First-principles data

We ran r2SCAN+D3(BJ) on a sheet of SnZnTe2 (two layers, turned 180°, Te over Te) and found that its calculated direct gap Eg,dir is 0.683 eV.
When CuPt-ordered AlAs2Ga [#160] is calculated with GFN1-xTB (tight binding), the V/N is 22.8 Å³/atom.
We ran LDA on a freestanding sheet of PtSSe (remark: doubtful: it includes the strain energy of another functional's geometry) and found that its E_f is -0.37 eV/atom.
We ran PBEsol on M'-O4TaY [#13] and found that its orientationally averaged effective hole mass (harmonic average) is 1.855 m₀.
We ran PET-OMAD-S (machine-learned potential) on Al3As4Ga3Sb2 [#7] (2 + 2 superlattice) and found that its polycrystalline shear modulus in the Voigt-Reuss-Hill approximation is 32.79 GPa and its modulus of elasticity (Hill average) is 82.86 GPa.
We ran PBE on CHfNZr [#12] (1 + 1 superlattice) and found that its V/N is 12.4 Å³/atom.
We ran PBEsol on AsLiSe2 [#8] and found that its electron band mass is 0.09 m₀.
We ran PW91 on w-AlN and found that its calculated band gap is 4.06 eV. Measurements on it find a band gap of 6.0 eV (direct).
When MnNiSeTe [P3m1] is calculated with SevenNet-l3i5 (machine-learned potential) (remark: doubtful: it relaxed to a cell whose proportions differ from the given one's by over 8%), the E_f is -0.15 eV/atom.
When AlInMnNi [#99] (1 + 1 superlattice) is calculated with PET-OMat-S (machine-learned potential), the E_f is -0.19 eV/atom.
We ran PBEsol on IrNiY [#28] (2 + 2 superlattice) and found that its avg. distance from Ni to its 6 NNs is 2.556 angstrom.
We ran r2SCAN on CMoNTi2W [#25] (2 + 2 superlattice) and found that its V/N is 12.6 Å³/atom.
We ran PBE+D3+SOC on a freestanding sheet of Ga2SSe (two layers, turned 180°, S over Se) (remark: doubtful) and found that its VBM depth below vacuum is 5.50 eV.
When a freestanding sheet of S2W (two layers, parallel, S over S) is calculated with LDA, the VBM depth below vacuum is 5.42 eV.
We ran HSEsol on a freestanding sheet of GaTe (two layers, parallel, Te over Te) and found that its calculated band gap is 1.70 eV.
We ran LDA on Co2Ni2PdPt [#156] (2 + 2 superlattice) and found that its net magnetic moment μ is 0.89 μB/atom.